crystal; theory; remark; result
rubidium fluoride (100) deposited on cubic cadmium sulfide (110); r2SCAN+rVV10; -; "interface separation energy 0.342 J/m2; minimum distance across the interface d_min 2.26 Å; interface dipole barrier -2.08 eV"
sodium chloride (110) deposited on barium orthovanadate (01-12), lattice match 2; r2SCAN+rVV10; -; "interface separation energy 0.901 J/m2; minimum distance across the interface d_min 2.27 Å; interface dipole barrier 0.944 eV"
RbNdS2(10-14) deposited on strontium titanate (100); r2SCAN+rVV10; -; "interface separation energy 0.802 J/m2; minimum distance across the interface d_min 2.43 Å; interface dipole barrier -0.424 eV"
lithium telluride (111) deposited on boron suboxide (0001); r2SCAN+rVV10; -; "interface separation energy 0.749 J/m2; minimum distance across the interface d_min 2.14 Å; interface dipole barrier -2.17 eV"
TaNi3(001) deposited on ZnPtF6(01-12); r2SCAN+rVV10; this method failed a lab check: work of separation; interface separation energy 1.30 J/m2
calcium carbonate (10-14) deposited on Ca3BN3(110); r2SCAN+rVV10; -; "interface separation energy 0.904 J/m2; minimum distance across the interface d_min 2.29 Å; interface dipole barrier 0.836 eV"
Ti2GaN(0001) deposited on tungsten diselenide (0001); r2SCAN+rVV10; this method failed a lab check: work of separation; interface separation energy 1.59 J/m2
magnesium oxide (100) deposited on strontium disulfide (100), lattice match 4; r2SCAN+rVV10; -; "interface separation energy 0.470 J/m2; minimum distance across the interface d_min 2.61 Å; interface dipole barrier -0.269 eV"
trinickel diselenide (01-12) deposited on copper aluminum disulfide (110); r2SCAN+rVV10; this method failed a lab check: work of separation; interface separation energy 0.351 J/m2
lead sulfide (100) deposited on rubidium hydride (100), lattice match 2; r2SCAN+rVV10; -; "interface separation energy 0.330 J/m2; minimum distance across the interface d_min 2.16 Å; interface dipole barrier 1.24 eV"
hexagonal gallium nitride (10-10) deposited on zinc silicon nitride (100); r2SCAN+rVV10; -; "interface separation energy 4.36 J/m2; minimum distance across the interface d_min 1.78 Å; interface dipole barrier -0.0558 eV"
Co2AlSi2(11-20) deposited on yttrium sulfide (10-1); r2SCAN+rVV10; this method failed a lab check: work of separation; interface separation energy 0.908 J/m2
dinickel boride (110) deposited on yttrium tetraboride (100); r2SCAN+rVV10; -; "interface separation energy 3.77 J/m2; minimum distance across the interface d_min 1.97 Å; Φ(Ni2B) − Φ(YB4) 0.963 eV"
zinc selenide (100) deposited on BaMg2Sb2(0001); r2SCAN+rVV10; -; "interface separation energy 0.854 J/m2; minimum distance across the interface d_min 2.58 Å; interface dipole barrier 0.676 eV"
calcium sulfide (100) deposited on antimony selenide (100); r2SCAN+rVV10; -; "interface separation energy 0.322 J/m2; minimum distance across the interface d_min 2.96 Å; interface dipole barrier -0.196 eV"
scandium monosilicide (010) deposited on orthorhombic barium titanate (010); r2SCAN+rVV10; this method failed a lab check: work of separation; interface separation energy 1.50 J/m2